1. wurtzite AlN (P63mc), Ga on Al's site next to Mg on Al's site, charge 0, spin 1/2, about Cs symmetry: HSE total spin-up minus spin-down population of the Al atoms -0.01 electrons, total spin-up minus spin-down population of the Ga atoms -0.01 electrons, total spin-up minus spin-down population of the Mg atoms 0.02 electrons, total spin-up minus spin-down population of the N atoms 0.99 electrons